HfTi3N4 in P4/mmm; GGA-PBE; density of electronic states g(E) within roughly 0.2 eV on either side of the Fermi level: 0.408 states/eV per atom
hexagonal close-packed Lu, +2% [0001] uniaxial strain; WC; density of electronic states g(E) within roughly 0.2 eV on either side of the Fermi level: 1.678 states/eV per atom; Fermi velocity averaged over the Fermi surface: 3.143 10⁵ m/s